Computed values

PBEsol on HSE06 geometries gives Ni on C's site in C (space group Fd-3m) (charge 0, spin 1, about C3v symmetry, nucleus: Ni with 4 C at 1.76 to 1.77 Å, part of the defect and with the most spin) (remark: transition-metal guests' couplings missed their lab check; much of the isotropic part may be the PAW potential's error; the orbital term is left out, and may be large) an isotropic component of the nickel-61 hyperfine tensor of 10.1 MHz.